Simulation summary

- amorphous oxide with a metal composition of In:Ga:Zn = 2:1:3, Zn atom (bonded to 4 O; 3.38 Å from the defect) at an O vacancy (charge +2; the missing O was bonded to 1 Ga and 3 Zn; nearest metals Zn at 2.3 Å, Zn at 2.4 Å, Zn at 2.6 Å, Ga at 3.0 Å and Zn at 3.4 Å): r2SCAN (remark: not checked against measurements; a learned potential made the glass; without the cell's charged background, about 0.2 eV higher per unit of positive charge; with the core hole its sign may differ) initial-state Zn 1s core-level shift (CLS) from the mean Zn binding energy in the defect-free film -0.28 eV, Zn 1s BE shift (initial state only, same atom, defective minus pristine) -0.05 eV
- amorphous In-Ga-Zn oxide (In:Ga:Zn = 1:3:6), Zn atom (bonded to 3 O; to 4 O without the defect; 2.57 Å from the defect) at an O vacancy holding two H (charge +2; as one H on metal and a hydroxyl; the missing O was bonded to 2 Ga and 1 Zn; nearest metals Ga at 1.8 Å, Ga at 1.9 Å, Zn at 2.6 Å, Zn at 3.2 Å and Ga at 3.4 Å): r2SCAN (remark: not checked against measurements; a learned potential made the glass; without the cell's charged background, about 0.2 eV higher per unit of positive charge; with the core hole its sign may differ) initial-state Zn 1s core-level shift (CLS) from the mean Zn binding energy in the defect-free film 0.78 eV, Zn 1s BE shift (initial state only, same atom, defective minus pristine) 0.93 eV
- amorphous GaZnO_x (Ga/Zn = 1/5), Zn atom (bonded to 4 O; 2.89 Å from the defect) at interstitial H (charge -1; as H on metal; nearest metals Zn at 1.8 Å, Zn at 1.8 Å, Zn at 2.6 Å, Zn at 2.8 Å and Zn at 2.8 Å): r2SCAN (remark: not checked against measurements; a learned potential made the glass; usually not the lowest form at this charge; without the cell's charged background, about 0.2 eV higher per unit of positive charge; with the core hole its sign may differ) initial-state Zn 1s core-level shift (CLS) from the mean Zn binding energy in the defect-free film -0.05 eV, Zn 1s BE shift (initial state only, same atom, defective minus pristine) -0.09 eV
- amorphous GaZnO_x (Ga/Zn = 1/2), Zn atom (with a share of the trapped electrons; neighbours O at 1.97, 2.02 and 2.18 Å; nearest metal Zn at 2.45 Å; 1.6 Å from the defect) at an O vacancy with one H 3.9 Å away (charge -1; as H on metal; the missing O was bonded to 1 Ga and 3 Zn; the metals nearest to the vacant site are Zn at 1.5 Å, Zn at 1.6 Å, Zn at 1.8 Å, Zn at 2.0 Å and Zn at 3.3 Å): r2SCAN (remark: not checked against measurements; a learned potential made the glass; metals trap two of the electrons, and in HSE06 such forms are almost never as stable as charge +1; without the cell's charged background, about 0.2 eV higher per unit of positive charge; with the core hole its sign may differ) initial-state Zn 1s core-level shift (CLS) from the mean Zn binding energy in the defect-free film 0.90 eV, Zn 1s BE shift (initial state only, same atom, defective minus pristine) 1.06 eV
- amorphous GaZnO_x (Ga/Zn = 1/1), Zn atom (bonded to 5 O; to 4 O without the defect; 2.84 Å from the defect) at interstitial H (charge -1; as a hydroxyl; nearest metals Ga at 2.5 Å, Zn at 2.6 Å, Zn at 2.8 Å, Zn at 2.8 Å and Ga at 3.1 Å): r2SCAN (remark: not checked against measurements; a learned potential made the glass; metals trap two of the electrons; includes a lasting rearrangement of the glass; without the cell's charged background, about 0.2 eV higher per unit of positive charge; with the core hole its sign may differ) initial-state Zn 1s core-level shift (CLS) from the mean Zn binding energy in the defect-free film -0.12 eV, Zn 1s BE shift (initial state only, same atom, defective minus pristine) 0.21 eV
- melt-quenched amorphous InGaZnO₄ (quench rate 3 K/ps), Zn atom (bonded to 3 O; to 4 O without the defect; 2.19 Å from the defect) at an O vacancy (charge +2; the missing O was bonded to 1 Ga and 2 Zn; nearest metals Zn at 2.2 Å, Ga at 2.7 Å, Zn at 2.8 Å, Zn at 3.0 Å and Ga at 3.5 Å): r2SCAN (remark: not checked against measurements; a learned potential made the glass; includes a lasting rearrangement of the glass; without the cell's charged background, about 0.2 eV higher per unit of positive charge; with the core hole its sign may differ) initial-state Zn 1s core-level shift (CLS) from the mean Zn binding energy in the defect-free film 0.76 eV, Zn 1s BE shift (initial state only, same atom, defective minus pristine) 0.47 eV
- amorphous In-Zn oxide (In:Zn = 5:1), Zn atom (bonded to 4 O; 3.41 Å from the defect) at an O vacancy holding one H (charge +1; as H on metal; the missing O was bonded to 4 In; nearest metals In at 2.0 Å, In at 2.4 Å, In at 2.4 Å, In at 2.9 Å and In at 3.4 Å): r2SCAN (remark: not checked against measurements; a learned potential made the glass; without the cell's charged background, about 0.2 eV higher per unit of positive charge; with the core hole its sign may differ) initial-state Zn 1s core-level shift (CLS) from the mean Zn binding energy in the defect-free film 0.14 eV, Zn 1s BE shift (initial state only, same atom, defective minus pristine) 0.11 eV
- amorphous In-Zn oxide (In:Zn = 1:5), Zn atom (bonded to 4 O; 3.98 Å from the defect) at an O vacancy holding two H (charge 0; as two H on metals; the missing O was bonded to 4 Zn; nearest metals Zn at 1.9 Å, Zn at 1.9 Å, Zn at 2.3 Å, Zn at 2.4 Å and Zn at 3.1 Å): r2SCAN (remark: not checked against measurements; a learned potential made the glass; with the core hole its sign may differ) initial-state Zn 1s core-level shift (CLS) from the mean Zn binding energy in the defect-free film 0.28 eV, Zn 1s BE shift (initial state only, same atom, defective minus pristine) -0.09 eV